DFT results

Q: What does r²SCAN give for Hf2CuPdAl2 [C2/m]?
A: The ⟨dNN⟩ (Hf site, 16-fold coordination) is 3.063 Å.

Task: estimate the HSEsol result for AlNb2B6 [P6/mmm] (at the lattice parameters of MgNb2B6).
Answer: density of states N(E) averaged over approximately EF ± 0.2 eV 0.210 states/eV per atom

Q: What does r²SCAN give for Hf3MoC2Si2 [P3m1]?
A: The crystal density is 10.05 g/cm³, the average nearest-neighbor distance is 2.349 Å, the a-axis lattice constant is 3.245 Å, the c-axis lattice parameter is 12.89 Å and the ⟨dNN⟩ (Mo site, 3-fold coordination) is 2.181 Å.

Q: What does r²SCAN give for Cs4BeP2 [R-3m]?
A: The formation energy from the elements is -0.5 eV atom⁻¹.

Q: What does PET-MAD-S 1.6 (machine-learned potential) give for Zr3N2 [R3m]?
A: The formation energy from the elements is -1.5 eV atom⁻¹.

Q: What does PET-OMat-S (machine-learned potential) give for RuNiMgGa [F-43m]?
A: The Hill shear modulus is 71.70 GPa, the Hill Young's modulus EH is 185.1 GPa, the C11 is 214.6 GPa, the C12 is 113.7 GPa, the C44 is 90.77 GPa and the Poisson's ratio (Voigt–Reuss–Hill average) is 0.291.

Task: estimate the optB88-vdW result for ZrV4Mo [F-43m].
Answer: V/N 15 Å³/atom

Task: estimate the HSE06+D3(BJ) result for ZrTe2S [P2_1/m].
Answer: density of states N(E) averaged over approximately EF ± 0.2 eV 0.156 states/eV per atom

Task: estimate the r²SCAN result for NaIrTe2 [P6_3/mmc] (remark: doubtful).
Answer: average high-frequency dielectric constant 12.56 and n∞ (orientational average) 3.545

Q: What does HSE give for Au2HgSiTe4 [I-42m]?
A: The formation energy from the elements is -0.1 eV atom⁻¹.

Task: estimate the AM05 result for Ti4CN [I-4m2].
Answer: calculated band gap Eg 0.0 eV

Q: What does LDA (VWN) give for CoSn4 [Ccce]?
A: The density of states N(E) averaged over approximately EF ± 0.4 eV is 0.462 states/eV per atom.

Task: estimate the GGA-PBEsol result for Ta4CoCuAl4 [Amm2].
Answer: density of states N(E) averaged over approximately EF ± 0.2 eV 0.628 states/eV per atom, spin polarization ratio near the Fermi energy -0.28 % and largest atomic spin magnetic moment 0.280 μB

Task: estimate the HSE result for Pt2Pd2Mg [Immm] (at the lattice parameters of Pt2Pd2Zn).
Answer: calculated band gap Eg 0.0 eV

Q: What does r²SCAN give for Sr2SnSi2 [P2/m]?
A: The a-axis lattice constant is 3.908 Å, the b-axis lattice constant is 4.687 Å, the c-axis lattice parameter is 7.644 Å, the crystal density is 4.294 g/cm³, the average nearest-neighbor distance is 2.855 Å and the mean Si–neighbor distance (2 nearest neighbors) is 2.383 Å.

Task: estimate the GW (G0W0@HSE06) result for GaSb2BP4 [Pm].
Answer: calculated lowest direct bandgap 1.692 eV